Calculated properties

According to r2SCAN+rVV10, the reaction C6H13S* → C6H13* + S* at a full inhibitor layer of hexanethiol (bound by HexSH → C6H13S* + ½ H2; 6.1 per nm²) on bare Cu(111) (1.48 nm² cell) has an atoms-in-molecules (AIM) charge of the reacting Cu atom at the transition state of 0.32 e, an atoms-in-molecules (AIM) charge of the reacting C atom at the transition state of -0.16 e and an atoms-in-molecules (AIM) charge of the reacting S atom at the transition state of -0.60 e.